{"formula": "A15 Nb3Si", "case": "Si-site Mg (MgSi), site fraction 1/8", "xc": "PBEsol", "substitution energy [eV]": 2.8}
{"formula": "RbAg3S2", "sg": "C2/m", "case": "S-site I (IS) (site 2 of 2), site fraction 1/12", "xc": "PBEsol+D3", "calculated largest energy gap near the Fermi level [eV]": 0.295, "calculated HOMO-LUMO energy gap ΔE_HL [eV]": 0.000}
{"formula": "Mn4CrO8", "sg": "C2/m", "case": "neutral Mn self-interstitial (Mn_i), 26-atom supercell", "xc": "r2SCAN", "remark": "not the ground state", "greatest distance moved by any host atom [angstrom]": 1.845}
{"formula": "CdO", "case": "(110)-oriented film, about 11 Å thick, with zinc in place of the outermost cadmium", "xc": "LDA", "conduction band minimum below the vacuum level [eV]": 5.7}
{"formula": "Mg2Sc3Pd4", "case": "(0001)-oriented film, roughly 9 angstroms thick, using the ordered phase's crystallographic axes, outermost scandium atoms replaced by yttrium", "xc": "r2SCAN", "DOS within ~0.2 eV of E_F [states/eV per atom]": 0.658}
{"formula": "MgLaNi2Ga2", "sg": "P-3m1", "xc": "HSE06", "DOS within ~0.4 eV of E_F [states/eV per atom]": 0.477}
{"formula": "La6IrCo", "sg": "R-3", "xc": "PET-OMat-S (machine-learned potential)", "compression modulus [GPa]": 35}
{"formula": "CsK2At3", "sg": "P-3m1", "xc": "HISS", "calculated bandgap energy [eV]": 4.2}
{"formula": "SrIrIn4", "sg": "Pmma", "xc": "PBEsol", "DOS within ~0.4 eV of E_F [states/eV per atom]": 0.299}
{"formula": "CsKTl2Se4", "sg": "I422", "xc": "PBEsol", "remark": "doubtful", "average high-frequency dielectric constant": 7.136, "directionally averaged long-wavelength refractive index": 2.671}
{"formula": "Cs2AlHF4", "sg": "P4/mmm", "xc": "PBEsol", "remark": "doubtful", "harmonic average of the effective mass of holes over crystal directions [mₑ]": 4.470}
{"formula": "SrPtAl2", "sg": "R-3m", "case": "neutral Sr vacancy, 32-atom cell", "xc": "r2SCAN+rVV10", "DOS within ~0.4 eV of E_F [states/eV per atom]": 0.448}
{"formula": "SrAu2Ge2(110)", "sg": "P4/nmm", "case": "8.9 Å thick film", "xc": "OFR2", "remark": "doubtful: it includes the strain energy of another functional's geometry", "surface energy [J m-2]": 0.9}
{"formula": "Cd6MgMnS4Se4", "sg": "P2/m", "xc": "vdW-DF2", "DOS within ~0.4 eV of E_F [states/eV per atom]": 0.142, "spin polarisation of the electronic states near the Fermi level [%]": 52.75, "maximum atom-resolved spin moment [μ_B]": 4.163, "enthalpy of mixing ΔH_mix from the R-3m end members Cd3MnS2Se2 and Cd3MgS2Se2 [meV per atom]": -2.844}
{"formula": "K2MnI5(100)", "sg": "I4mm", "case": "8.3 Å thick film", "xc": "HSE06", "maximum atom-resolved spin moment [μ_B]": 4.328}
{"formula": "Sr2SnO4", "sg": "Cmce", "case": "Sr-site Ag (AgSr), site fraction 1/8", "xc": "PBEsol", "substitution energy [eV]": 6.8}